Within r²SCAN, KCs2P in F-43m is found to have an optical dielectric constant calculated with r2SCAN of 6.39.
Within r²SCAN, SnO2 in P-3m1 is found to have an optical dielectric constant calculated with r2SCAN of 3.73. As measured, SnO2 (rutile, P42/mnm) has an electronic permittivity of 3.92 (low temperature).